Relaxed structures from a DFT study of these cases:
- tetrakis(dimethylamido)hafnium adsorbed on a full inhibitor layer of pentanenitrile (bound by BuCN → C5H8N* + ½ H2; 2.5 per nm²) on bare Ru(0001)
- the reaction Hf(NMe2)4 → C8H23HfN4* + H* (by C-H scission; Hf(NMe2)4 = tetrakis(dimethylamido)hafnium) at a full inhibitor layer of pentanenitrile (bound by BuCN → C5H8N* + ½ H2; 2.5 per nm²) on bare Ru(0001)
- the reaction Hf(NMe2)4 → Hf(NMe2)3* + NMe2* (Hf(NMe2)4 = tetrakis(dimethylamido)hafnium) at a full inhibitor layer of pentanenitrile (bound by BuCN → C5H8N* + ½ H2; 2.5 per nm²) on bare Ru(0001)
- the reaction [C5H8N]* + Hf(NMe2)4 → NMe2* + [C5H8N]Hf(NMe2)3* (Hf(NMe2)4 = tetrakis(dimethylamido)hafnium) at a full inhibitor layer of pentanenitrile (bound by BuCN → C5H8N* + ½ H2; 2.5 per nm²) on bare Ru(0001)
- tetrakis(dimethylamido)hafnium adsorbed on a full inhibitor layer of pentanenitrile (bound by BuCN → C5H8N* + ½ H2; 2.5 per nm²), less one molecule per cell, on bare Ru(0001)
- the reaction Hf(NMe2)4 → C8H23HfN4* + H* (by C-H scission; Hf(NMe2)4 = tetrakis(dimethylamido)hafnium) at a full inhibitor layer of pentanenitrile (bound by BuCN → C5H8N* + ½ H2; 2.5 per nm²), less one molecule per cell, on bare Ru(0001)

They can include metastable forms and reference structures, such as a clean host or a free molecule. Learned potentials proposed many of the starting structures, and made any amorphous part.

A slab (C23H48HfN7Ru100), relaxed in r2SCAN+rVV10 with the first 50 atoms held:
179
Lattice="13.485 0 0 -6.7425 11.6784 0 0 0 27.5" pbc="T T F"
Ru 0 1.557 6
Ru 2.697 1.557 6
Ru 5.394 1.557 6
Ru 8.091 1.557 6
Ru 10.788 1.557 6
Ru -1.349 3.893 6
Ru 1.348 3.893 6
Ru 4.045 3.893 6
Ru 6.742 3.893 6
Ru 9.439 3.893 6
Ru -2.697 6.229 6
Ru 0 6.229 6
Ru 2.697 6.229 6
Ru 5.394 6.229 6
Ru 8.091 6.229 6
Ru -4.046 8.564 6
Ru -1.349 8.564 6
Ru 1.348 8.564 6
Ru 4.045 8.564 6
Ru 6.742 8.564 6
Ru -5.394 10.9 6
Ru -2.697 10.9 6
Ru 0 10.9 6
Ru 2.697 10.9 6
Ru 5.394 10.9 6
Ru 1.348 0.779 8.126
Ru 4.045 0.779 8.126
Ru 6.742 0.779 8.126
Ru 9.439 0.779 8.126
Ru 12.136 0.779 8.126
Ru 0 3.114 8.126
Ru 2.697 3.114 8.126
Ru 5.394 3.114 8.126
Ru 8.091 3.114 8.126
Ru 10.788 3.114 8.126
Ru -1.349 5.45 8.126
Ru 1.348 5.45 8.126
Ru 4.045 5.45 8.126
Ru 6.742 5.45 8.126
Ru 9.439 5.45 8.126
Ru -2.697 7.786 8.126
Ru 0 7.786 8.126
Ru 2.697 7.786 8.126
Ru 5.394 7.786 8.126
Ru 8.091 7.786 8.126
Ru -4.046 10.121 8.126
Ru -1.349 10.121 8.126
Ru 1.348 10.121 8.126
Ru 4.045 10.121 8.126
Ru 6.742 10.121 8.126
Ru -0.005 1.557 10.232
Ru 5.385 1.559 10.227
Ru 8.087 1.557 10.241
Ru 10.789 1.554 10.227
Ru 1.377 3.892 10.245
Ru 4.036 3.887 10.219
Ru 6.742 3.902 10.227
Ru -0.006 6.237 10.214
Ru 2.727 6.228 10.206
Ru 5.397 6.214 10.237
Ru 4.052 8.579 10.245
Ru 5.402 10.896 10.25
Ru 2.688 1.577 10.26
Ru -1.348 3.9 10.267
Ru 9.433 3.895 10.258
Ru -2.714 6.233 10.27
Ru 8.091 6.218 10.259
Ru -4.045 8.575 10.257
Ru -1.343 8.565 10.267
Ru 1.336 8.552 10.26
Ru 6.753 8.581 10.267
Ru -5.405 10.904 10.259
Ru -2.692 10.893 10.256
Ru -0.015 10.9 10.252
Ru 2.703 10.901 10.281
Ru 1.319 0.796 12.286
Ru 4.048 0.764 12.289
Ru 6.745 0.771 12.318
Ru 12.131 0.801 12.275
Ru 5.376 3.131 12.287
Ru 8.082 3.135 12.338
Ru 10.824 3.094 12.282
Ru -0.008 3.169 12.343
Ru -1.432 5.394 12.35
Ru 1.402 5.423 12.287
Ru 4.033 5.415 12.313
Ru 6.772 5.417 12.272
Ru -2.726 7.835 12.293
Ru 0.016 7.767 12.345
Ru 5.4 7.782 12.331
Ru 8.103 7.785 12.299
Ru -4.041 10.114 12.293
Ru 1.337 10.089 12.293
Ru 4.069 10.17 12.322
Ru 9.415 0.796 12.39
Ru 2.701 3.053 12.378
Ru 9.434 5.465 12.432
Ru 2.747 7.829 12.376
Ru -1.314 10.112 12.408
Ru 6.735 10.113 12.415
N -0.032 6.104 13.629
N 4.017 6.794 13.809
C 0.246 4.809 13.906
C 7.928 0.943 13.985
N 8.532 2.133 14.033
C 4.103 8.079 14.002
H 5.424 3.286 14.284
H 1.229 9.772 14.265
H 3.431 0.615 14.399
H 1.26 1.908 14.393
C 2.228 2.462 14.415
H 8.74 7.641 14.478
C -0.928 10.335 14.549
H 4.523 10.771 14.492
H 6.179 4.865 14.624
C 6.538 9.879 14.582
N 9.352 5.604 14.653
H -2.331 6.727 14.743
H 11.418 2.726 14.808
H 7.421 6.481 14.808
H 6.813 8.836 14.775
H -1.333 11.332 14.759
C 3.255 1.516 15.027
C 8.468 6.706 15.03
C 0.546 10.356 14.958
H -4.928 10.592 14.986
C 5.775 3.981 15.139
H 2.746 4.451 15.126
H -2.154 5.017 15.124
H -2.745 9.239 15.084
C 5.117 10.077 15.127
H 0.565 0.146 15.179
C 7.887 0.052 15.201
H 11.04 1.055 15.172
H 4.212 1.998 15.197
C -2.815 5.88 15.243
C 2.002 3.676 15.334
C 0.611 4.316 15.281
H -1.244 8.324 15.277
C 4.317 8.794 15.299
C -5.955 10.763 15.323
C -1.694 9.314 15.379
C 11.227 2.034 15.645
H -0.13 3.585 15.615
H 4.844 4.286 15.636
H 2.17 11.638 15.58
Hf 8.72 3.727 15.666
H 3.336 9.014 15.735
H 0.676 9.757 15.872
H 7.311 0.562 15.982
H 2.909 1.108 15.99
N 6.709 3.378 16.002
H 0.572 5.164 15.975
H 4.836 8.108 15.98
H 8.559 6.943 16.098
H 5.158 10.586 16.101
H 12.165 1.949 16.219
H -2.911 6.116 16.309
H 2.164 3.354 16.375
H -1.662 9.581 16.447
H -5.988 10.569 16.407
N 10.141 2.486 16.468
H 5.675 1.696 16.798
C 6.136 2.644 17.108
H 6.69 5.372 17.446
H 9.891 0.672 17.54
N 8.688 4.705 17.528
H 5.359 3.23 17.618
C 10.058 1.749 17.707
H 6.915 2.412 17.838
H 10.698 4.35 18.03
C 7.551 5.388 18.114
H 10.987 1.839 18.293
H 9.239 2.127 18.32
H 7.784 6.442 18.338
C 9.812 4.84 18.433
H 10.058 5.899 18.617
H 7.249 4.931 19.072
H 9.597 4.401 19.421

A slab (C23H48HfN7Ru100), relaxed in r2SCAN+rVV10 with the first 50 atoms held:
179
Lattice="13.485 0 0 -6.7425 11.6784 0 0 0 27.5" pbc="T T F"
Ru 0 1.557 6
Ru 2.697 1.557 6
Ru 5.394 1.557 6
Ru 8.091 1.557 6
Ru 10.788 1.557 6
Ru -1.349 3.893 6
Ru 1.348 3.893 6
Ru 4.045 3.893 6
Ru 6.742 3.893 6
Ru 9.439 3.893 6
Ru -2.697 6.229 6
Ru 0 6.229 6
Ru 2.697 6.229 6
Ru 5.394 6.229 6
Ru 8.091 6.229 6
Ru -4.046 8.564 6
Ru -1.349 8.564 6
Ru 1.348 8.564 6
Ru 4.045 8.564 6
Ru 6.742 8.564 6
Ru -5.394 10.9 6
Ru -2.697 10.9 6
Ru 0 10.9 6
Ru 2.697 10.9 6
Ru 5.394 10.9 6
Ru 1.348 0.779 8.126
Ru 4.045 0.779 8.126
Ru 6.742 0.779 8.126
Ru 9.439 0.779 8.126
Ru 12.136 0.779 8.126
Ru 0 3.114 8.126
Ru 2.697 3.114 8.126
Ru 5.394 3.114 8.126
Ru 8.091 3.114 8.126
Ru 10.788 3.114 8.126
Ru -1.349 5.45 8.126
Ru 1.348 5.45 8.126
Ru 4.045 5.45 8.126
Ru 6.742 5.45 8.126
Ru 9.439 5.45 8.126
Ru -2.697 7.786 8.126
Ru 0 7.786 8.126
Ru 2.697 7.786 8.126
Ru 5.394 7.786 8.126
Ru 8.091 7.786 8.126
Ru -4.046 10.121 8.126
Ru -1.349 10.121 8.126
Ru 1.348 10.121 8.126
Ru 4.045 10.121 8.126
Ru 6.742 10.121 8.126
Ru 10.791 1.546 10.243
Ru -0.008 1.552 10.243
Ru 5.396 1.563 10.224
Ru 1.377 3.891 10.232
Ru 4.04 3.882 10.204
Ru 6.728 3.891 10.221
Ru 9.429 3.892 10.239
Ru -0.003 6.23 10.212
Ru 2.732 6.229 10.209
Ru 8.09 6.224 10.245
Ru -4.047 8.578 10.236
Ru 6.754 8.583 10.221
Ru 5.407 10.897 10.247
Ru 2.694 1.574 10.255
Ru 8.085 1.554 10.255
Ru -1.347 3.917 10.28
Ru -2.686 6.219 10.254
Ru 5.395 6.223 10.257
Ru -1.349 8.548 10.275
Ru 1.337 8.556 10.262
Ru 4.053 8.571 10.254
Ru -5.397 10.9 10.254
Ru -2.687 10.887 10.255
Ru -0.01 10.898 10.251
Ru 2.698 10.9 10.288
Ru 1.334 0.779 12.28
Ru 4.048 0.774 12.283
Ru 6.757 0.776 12.345
Ru 12.137 0.792 12.285
Ru -0.003 3.101 12.291
Ru 5.371 3.141 12.274
Ru 8.074 3.136 12.343
Ru 10.819 3.066 12.275
Ru 1.366 5.435 12.298
Ru 4.07 5.424 12.348
Ru 6.748 5.418 12.281
Ru 9.424 5.458 12.333
Ru -2.772 7.799 12.318
Ru 5.406 7.754 12.323
Ru 8.07 7.785 12.271
Ru -4.055 10.101 12.285
Ru 1.352 10.076 12.301
Ru 4.058 10.177 12.325
Ru 9.42 0.791 12.401
Ru 2.687 3.054 12.361
Ru 0.032 7.745 12.377
Ru 2.743 7.79 12.37
Ru 6.719 10.092 12.394
Ru -1.332 10.175 12.44
Ru -1.4 5.354 12.58
H -1.363 8.578 13.259
N 0.117 6.233 13.777
C 0.257 4.92 13.949
N 3.448 6.531 13.947
C 7.968 0.986 14.01
N 8.601 2.161 14.031
C 4.245 7.575 14
H 1.083 9.84 14.315
H 3.606 0.731 14.376
H 1.41 1.806 14.421
C 2.294 2.483 14.408
C -2.475 4.966 14.421
H -3.366 7.476 14.406
H 4.301 10.366 14.426
N 9.633 5.399 14.457
H 11.082 3.867 14.584
C 6.465 9.873 14.552
C -1.019 10.591 14.576
H -1.277 11.646 14.698
H 6.976 8.934 14.806
H 6.5 5.35 14.924
H 11.059 1.631 15.027
C 3.455 1.669 14.958
H 4.398 2.22 14.973
H 5.123 4.266 15.027
C 9.518 6.746 14.999
H 8.476 7.081 14.966
C 0.441 10.462 15.009
H -5.259 11.096 14.97
H -0.05 0.293 15.069
C 5.023 9.767 15.051
C 7.859 0.123 15.245
C 0.516 4.19 15.237
H 2.654 4.472 15.221
H -1.875 5.455 15.198
H -2.995 9.864 15.163
H -0.192 3.357 15.329
C 1.947 3.646 15.346
C 4.458 8.372 15.254
C -6.307 11.011 15.273
H -1.684 8.721 15.469
C -1.948 9.782 15.474
C 5.946 4.696 15.622
H 2.124 11.668 15.655
Hf 8.783 3.761 15.752
H 3.498 8.423 15.782
H 5.142 7.799 15.895
H 0.508 9.86 15.926
H 7.287 0.684 15.996
H 3.257 1.302 15.98
H -3.6 6.798 16.028
H 4.951 10.283 16.019
C 10.994 1.53 16.116
H 0.325 4.878 16.068
N 6.811 3.7 16.206
H 10.87 0.458 16.33
H 2.059 3.286 16.381
H 5.491 5.35 16.385
H 7.154 10.857 16.364
H -1.878 10.135 16.513
H 11.97 1.814 16.55
N 9.917 2.307 16.672
H 5.289 2.476 17.026
C 6.197 3.019 17.323
N 9.186 4.981 17.395
H -2.283 4.403 17.522
H 7.267 5.797 17.649
H 6.888 2.294 17.758
H -2.562 6.127 17.844
C 10.506 5.112 17.975
H 8.583 6.938 17.968
C 9.782 2.007 18.083
H 5.907 3.726 18.116
C 8.273 5.882 18.061
H 9.469 0.961 18.238
H 10.737 2.136 18.618
H 9.048 2.661 18.554
H 10.49 4.925 19.061
H 8.217 5.672 19.142

A slab (C23H48HfN7Ru100), relaxed in r2SCAN+rVV10 with the first 50 atoms held:
179
Lattice="13.485 0 0 -6.7425 11.6784 0 0 0 27.5" pbc="T T F"
Ru 0 1.557 6
Ru 2.697 1.557 6
Ru 5.394 1.557 6
Ru 8.091 1.557 6
Ru 10.788 1.557 6
Ru -1.349 3.893 6
Ru 1.348 3.893 6
Ru 4.045 3.893 6
Ru 6.742 3.893 6
Ru 9.439 3.893 6
Ru -2.697 6.229 6
Ru 0 6.229 6
Ru 2.697 6.229 6
Ru 5.394 6.229 6
Ru 8.091 6.229 6
Ru -4.046 8.564 6
Ru -1.349 8.564 6
Ru 1.348 8.564 6
Ru 4.045 8.564 6
Ru 6.742 8.564 6
Ru -5.394 10.9 6
Ru -2.697 10.9 6
Ru 0 10.9 6
Ru 2.697 10.9 6
Ru 5.394 10.9 6
Ru 1.348 0.779 8.126
Ru 4.045 0.779 8.126
Ru 6.742 0.779 8.126
Ru 9.439 0.779 8.126
Ru 12.136 0.779 8.126
Ru 0 3.114 8.126
Ru 2.697 3.114 8.126
Ru 5.394 3.114 8.126
Ru 8.091 3.114 8.126
Ru 10.788 3.114 8.126
Ru -1.349 5.45 8.126
Ru 1.348 5.45 8.126
Ru 4.045 5.45 8.126
Ru 6.742 5.45 8.126
Ru 9.439 5.45 8.126
Ru -2.697 7.786 8.126
Ru 0 7.786 8.126
Ru 2.697 7.786 8.126
Ru 5.394 7.786 8.126
Ru 8.091 7.786 8.126
Ru -4.046 10.121 8.126
Ru -1.349 10.121 8.126
Ru 1.348 10.121 8.126
Ru 4.045 10.121 8.126
Ru 6.742 10.121 8.126
Ru -0.005 1.55 10.246
Ru 5.395 1.558 10.223
Ru 1.374 3.896 10.231
Ru 4.045 3.892 10.221
Ru 6.734 3.895 10.22
Ru 9.436 3.89 10.241
Ru -2.683 6.213 10.245
Ru -0.002 6.238 10.213
Ru 2.726 6.23 10.201
Ru 5.395 6.21 10.241
Ru 8.089 6.222 10.248
Ru 4.048 8.572 10.236
Ru 6.753 8.581 10.249
Ru -5.404 10.905 10.244
Ru 5.397 10.894 10.242
Ru 10.792 1.545 10.251
Ru 2.697 1.575 10.251
Ru 8.087 1.554 10.25
Ru -1.338 3.918 10.279
Ru 1.333 8.55 10.253
Ru -4.045 8.572 10.251
Ru -1.349 8.556 10.288
Ru -2.691 10.893 10.258
Ru -0.016 10.9 10.251
Ru 2.708 10.901 10.284
Ru 1.332 0.781 12.277
Ru 4.063 0.788 12.292
Ru 6.742 0.779 12.345
Ru 12.144 0.767 12.288
Ru 0.017 3.085 12.283
Ru 5.388 3.134 12.271
Ru 8.08 3.12 12.336
Ru 10.845 3.076 12.285
Ru 1.364 5.423 12.292
Ru 4.051 5.408 12.333
Ru 6.766 5.411 12.282
Ru 9.427 5.451 12.33
Ru -2.743 7.779 12.313
Ru 5.425 7.776 12.315
Ru 8.065 7.766 12.277
Ru -4.064 10.112 12.298
Ru 1.347 10.082 12.296
Ru 4.07 10.139 12.331
Ru 9.426 0.786 12.396
Ru 2.706 3.075 12.355
Ru 0.028 7.775 12.362
Ru 2.743 7.826 12.378
Ru 6.763 10.099 12.391
Ru -1.284 10.116 12.479
Ru -1.369 5.352 12.579
H -2.725 9.369 13.301
N 0.077 6.339 13.792
N 4.007 6.898 13.787
C 7.949 0.987 14.008
N 8.584 2.159 14.038
C 0.324 5.044 13.975
C 4.197 8.185 13.971
C -2.465 4.761 14.343
H 1.361 9.871 14.267
H 3.667 0.802 14.394
C 2.351 2.564 14.431
H 10.999 3.636 14.399
H -3.179 7.323 14.402
H 1.459 1.902 14.467
N 9.682 5.293 14.454
C 6.823 9.753 14.543
C -0.833 10.269 14.626
H 7.07 8.688 14.691
H 4.965 10.868 14.735
H -4.585 10.415 14.757
H -1.287 11.246 14.83
H 6.582 5.378 14.874
C 3.516 1.745 14.973
H 4.462 2.292 14.976
H 5.147 4.373 15.001
C -3.781 6.631 15.031
C 0.644 10.382 14.983
H 11.019 1.537 15.094
H 8.691 7.039 15.091
H -5.791 11.651 15.143
C 7.875 0.116 15.236
H 2.743 4.567 15.197
H -1.833 5.08 15.182
C 5.471 10.018 15.218
C -5.573 10.58 15.212
C 2.029 3.751 15.349
C 0.599 4.306 15.254
H -1.165 8.224 15.309
C 4.508 8.835 15.291
H -0.11 3.473 15.352
H -2.598 9.256 15.42
C -1.512 9.239 15.522
C 5.988 4.776 15.588
H 8.868 0.104 15.694
Hf 8.773 3.724 15.783
H 3.567 9.155 15.753
H 4.933 8.051 15.931
H 0.847 9.776 15.878
H 7.206 0.604 15.959
H 3.325 1.384 15.998
H -3.324 6.636 16.024
H 0.416 4.988 16.092
C 10.944 1.452 16.184
N 6.793 3.753 16.209
H 5.565 5.482 16.323
H -5.485 10.33 16.281
H 5.649 10.338 16.256
H 10.798 0.386 16.415
H 2.155 3.415 16.391
H 11.924 1.724 16.618
H -1.278 9.454 16.575
N 9.875 2.256 16.719
H 5.191 2.678 17.079
C 6.146 3.147 17.35
N 9.214 4.945 17.417
H -2.292 4.269 17.625
H 7.34 5.882 17.573
H 6.782 2.372 17.784
H -2.495 6.013 17.896
H 8.714 6.958 17.876
C 10.519 5.023 18.037
C 8.337 5.928 18.011
C 9.696 1.953 18.125
H 5.934 3.889 18.136
H 9.348 0.917 18.266
H 8.971 2.627 18.582
H 10.64 2.05 18.684
H 10.459 4.868 19.127
H 8.238 5.776 19.098

A slab (C15H24N3Ru100), relaxed in r2SCAN+rVV10 with the first 50 atoms held:
142
Lattice="13.485 0 0 -6.7425 11.6784 0 0 0 25" pbc="T T F"
Ru 0 1.557 6
Ru 2.697 1.557 6
Ru 5.394 1.557 6
Ru 8.091 1.557 6
Ru 10.788 1.557 6
Ru -1.349 3.893 6
Ru 1.348 3.893 6
Ru 4.045 3.893 6
Ru 6.742 3.893 6
Ru 9.439 3.893 6
Ru -2.697 6.229 6
Ru 0 6.229 6
Ru 2.697 6.229 6
Ru 5.394 6.229 6
Ru 8.091 6.229 6
Ru -4.046 8.564 6
Ru -1.349 8.564 6
Ru 1.348 8.564 6
Ru 4.045 8.564 6
Ru 6.742 8.564 6
Ru -5.394 10.9 6
Ru -2.697 10.9 6
Ru 0 10.9 6
Ru 2.697 10.9 6
Ru 5.394 10.9 6
Ru 1.348 0.779 8.126
Ru 4.045 0.779 8.126
Ru 6.742 0.779 8.126
Ru 9.439 0.779 8.126
Ru 12.136 0.779 8.126
Ru 0 3.114 8.126
Ru 2.697 3.114 8.126
Ru 5.394 3.114 8.126
Ru 8.091 3.114 8.126
Ru 10.788 3.114 8.126
Ru -1.349 5.45 8.126
Ru 1.348 5.45 8.126
Ru 4.045 5.45 8.126
Ru 6.742 5.45 8.126
Ru 9.439 5.45 8.126
Ru -2.697 7.786 8.126
Ru 0 7.786 8.126
Ru 2.697 7.786 8.126
Ru 5.394 7.786 8.126
Ru 8.091 7.786 8.126
Ru -4.046 10.121 8.126
Ru -1.349 10.121 8.126
Ru 1.348 10.121 8.126
Ru 4.045 10.121 8.126
Ru 6.742 10.121 8.126
Ru 0.001 1.558 10.234
Ru 5.376 1.568 10.212
Ru 8.093 1.564 10.205
Ru 1.367 3.896 10.243
Ru 4.043 3.893 10.226
Ru -0.003 6.241 10.212
Ru 2.726 6.233 10.213
Ru 5.4 6.206 10.242
Ru 1.339 8.565 10.246
Ru 4.048 8.569 10.237
Ru 6.757 8.58 10.247
Ru -0.015 10.901 10.246
Ru 5.403 10.896 10.244
Ru 2.686 1.576 10.257
Ru 10.788 1.558 10.254
Ru -1.344 3.906 10.274
Ru 6.753 3.887 10.273
Ru 9.428 3.891 10.262
Ru -2.705 6.233 10.275
Ru 8.093 6.227 10.252
Ru -4.048 8.575 10.255
Ru -1.338 8.569 10.272
Ru -5.402 10.906 10.259
Ru -2.691 10.896 10.254
Ru 2.7 10.901 10.282
Ru 1.336 0.797 12.294
Ru 4.059 0.775 12.279
Ru 6.683 0.759 12.299
Ru 12.121 0.804 12.286
Ru 5.373 3.148 12.282
Ru 10.822 3.115 12.3
Ru 1.392 5.428 12.294
Ru 4.041 5.43 12.346
Ru 6.799 5.42 12.302
Ru 9.43 5.431 12.311
Ru -2.74 7.807 12.32
Ru 0.04 7.784 12.338
Ru 5.441 7.769 12.323
Ru 8.086 7.756 12.29
Ru -4.053 10.137 12.287
Ru 1.325 10.144 12.339
Ru 4.072 10.138 12.324
Ru 9.536 0.715 12.385
Ru 2.713 3.086 12.367
Ru 8.077 3.13 12.39
Ru -0.012 3.157 12.351
Ru -1.453 5.397 12.384
Ru 2.74 7.855 12.384
Ru -1.34 10.079 12.399
Ru 6.752 10.107 12.385
N 8.138 1.469 13.643
N -0.039 6.1 13.657
N 4.023 6.894 13.785
C 7.86 0.18 13.916
C 0.191 4.793 13.899
C 4.187 8.185 13.967
H -2.978 8.45 14.447
H 4.135 1.22 14.534
C 2.528 2.715 14.497
H 1.77 1.921 14.609
C -1.316 9.911 14.565
C 6.74 9.869 14.554
H 7.041 8.827 14.741
H 4.824 10.915 14.71
H -4.696 10.612 14.791
H 4.672 2.866 14.922
H 0.726 9.226 14.854
H -1.904 10.79 14.86
H 0.79 0.157 15.039
C 3.838 2.16 15.038
H -1.405 7.771 14.963
C -2.046 8.653 15.024
H 2.64 4.794 15.138
C 0.554 4.227 15.248
C 5.366 10.09 15.203
C -5.706 10.778 15.195
C 2.05 3.895 15.35
C 4.466 8.857 15.282
C 0.045 9.986 15.27
C 0.746 11.343 15.276
H -0.029 3.318 15.428
H 6.845 0.422 15.742
H 3.507 9.127 15.739
H 4.932 8.101 15.925
H 1.656 11.283 15.887
H 0.28 4.957 16.016
H 3.764 1.909 16.109
H -2.395 8.735 16.065
H 5.514 10.43 16.24
H -0.102 9.7 16.324
H -5.65 10.615 16.282
H 2.239 3.643 16.405

A slab (C23H48HfN7Ru100), relaxed in r2SCAN+rVV10 with the first 50 atoms held:
179
Lattice="13.485 0 0 -6.7425 11.6784 0 0 0 27.5" pbc="T T F"
Ru 0 1.557 6
Ru 2.697 1.557 6
Ru 5.394 1.557 6
Ru 8.091 1.557 6
Ru 10.788 1.557 6
Ru -1.349 3.893 6
Ru 1.348 3.893 6
Ru 4.045 3.893 6
Ru 6.742 3.893 6
Ru 9.439 3.893 6
Ru -2.697 6.229 6
Ru 0 6.229 6
Ru 2.697 6.229 6
Ru 5.394 6.229 6
Ru 8.091 6.229 6
Ru -4.046 8.564 6
Ru -1.349 8.564 6
Ru 1.348 8.564 6
Ru 4.045 8.564 6
Ru 6.742 8.564 6
Ru -5.394 10.9 6
Ru -2.697 10.9 6
Ru 0 10.9 6
Ru 2.697 10.9 6
Ru 5.394 10.9 6
Ru 1.348 0.779 8.126
Ru 4.045 0.779 8.126
Ru 6.742 0.779 8.126
Ru 9.439 0.779 8.126
Ru 12.136 0.779 8.126
Ru 0 3.114 8.126
Ru 2.697 3.114 8.126
Ru 5.394 3.114 8.126
Ru 8.091 3.114 8.126
Ru 10.788 3.114 8.126
Ru -1.349 5.45 8.126
Ru 1.348 5.45 8.126
Ru 4.045 5.45 8.126
Ru 6.742 5.45 8.126
Ru 9.439 5.45 8.126
Ru -2.697 7.786 8.126
Ru 0 7.786 8.126
Ru 2.697 7.786 8.126
Ru 5.394 7.786 8.126
Ru 8.091 7.786 8.126
Ru -4.046 10.121 8.126
Ru -1.349 10.121 8.126
Ru 1.348 10.121 8.126
Ru 4.045 10.121 8.126
Ru 6.742 10.121 8.126
Ru 10.789 1.548 10.227
Ru -0.01 1.556 10.229
Ru 5.383 1.564 10.233
Ru 8.084 1.553 10.245
Ru 4.034 3.879 10.207
Ru 6.728 3.889 10.241
Ru 9.43 3.883 10.242
Ru -2.702 6.232 10.246
Ru 0.001 6.229 10.224
Ru 2.728 6.225 10.213
Ru 8.093 6.241 10.236
Ru -4.048 8.579 10.236
Ru 6.761 8.581 10.22
Ru -5.404 10.9 10.248
Ru 2.688 1.574 10.261
Ru -1.352 3.895 10.26
Ru 1.381 3.893 10.256
Ru 5.396 6.226 10.25
Ru -1.339 8.567 10.264
Ru 1.331 8.552 10.266
Ru 4.051 8.575 10.253
Ru -2.689 10.892 10.252
Ru -0.016 10.898 10.253
Ru 2.692 10.901 10.287
Ru 5.402 10.898 10.253
Ru 1.319 0.783 12.274
Ru 4.047 0.752 12.285
Ru 6.738 0.766 12.326
Ru 12.127 0.802 12.277
Ru 5.355 3.137 12.304
Ru 8.075 3.118 12.328
Ru 10.816 3.092 12.278
Ru -0.022 3.16 12.334
Ru 1.4 5.421 12.316
Ru 4.037 5.443 12.322
Ru 9.462 5.43 12.333
Ru 6.771 5.45 12.299
Ru -2.715 7.811 12.296
Ru -0.012 7.764 12.346
Ru 5.368 7.78 12.309
Ru -4.067 10.125 12.302
Ru 1.335 10.079 12.299
Ru 4.054 10.183 12.322
Ru 9.409 0.805 12.394
Ru 2.687 3.026 12.387
Ru -1.443 5.388 12.351
Ru 8.066 7.726 12.41
Ru 2.735 7.789 12.36
Ru -1.313 10.11 12.406
Ru 6.69 10.107 12.398
H -4.183 8.641 13.377
N -0.07 6.101 13.652
C 0.176 4.798 13.901
N 3.435 6.506 13.947
C 7.923 0.953 13.996
N 8.516 2.146 14.042
C 4.188 7.587 13.995
H 6.99 5.749 14.213
C 7.886 6.466 14.174
H 5.328 3.231 14.337
H 1.234 9.793 14.256
H 4.092 10.38 14.337
H 3.221 0.478 14.438
H 1.182 1.86 14.352
C 2.158 2.399 14.403
N 9.092 5.69 14.421
H -2.93 7.239 14.461
C 6.288 9.964 14.549
C -0.934 10.369 14.547
H -1.303 11.39 14.708
H 11.277 2.562 14.835
H 6.803 9.041 14.83
H 13.248 0.4 15.021
C 3.143 1.411 15.031
H 5.539 4.871 14.98
H 7.64 7.159 14.993
C 4.833 9.834 14.998
C 0.541 10.367 14.953
H -5.46 11.173 15.029
H 4.145 1.813 15.138
H 2.647 4.401 15.133
C -3.365 6.457 15.111
C 7.871 0.065 15.213
C 4.325 8.423 15.236
H -2.802 9.458 15.211
C 1.913 3.613 15.321
C 5.497 3.829 15.307
C 0.515 4.245 15.261
H -1.387 8.403 15.348
C 6.964 11.117 15.275
H -2.54 5.806 15.411
C -1.735 9.435 15.442
H 10.833 1.008 15.531
H -0.232 3.499 15.542
Hf 8.596 3.851 15.593
H 2.143 11.663 15.622
H 3.347 8.442 15.733
C 11.072 2.054 15.789
H 4.57 3.703 15.873
H 5.016 7.906 15.919
H 0.67 9.752 15.854
H 4.699 10.402 15.931
H 7.264 0.57 15.974
H 2.806 1.086 16.028
N 6.633 3.381 16.023
H 0.458 5.064 15.987
H -3.779 6.957 15.994
H 12.012 2.038 16.363
H 2.06 3.283 16.362
H 6.877 10.994 16.367
N 10.025 2.711 16.53
H -1.612 9.727 16.497
H 5.626 1.797 17.012
H 6.544 5.611 17.138
C 6.298 2.64 17.226
N 8.567 5.057 17.311
H 7.196 2.23 17.691
C 7.427 5.84 17.737
H 7.62 6.924 17.652
H 9.686 1.114 17.882
C 9.946 2.186 17.875
H 10.58 4.809 17.857
H 5.801 3.28 17.969
C 9.692 5.359 18.171
H -3.548 6.434 18.167
H 10.909 2.282 18.399
H 9.197 2.724 18.456
H 7.177 5.656 18.795
H 9.479 5.098 19.221
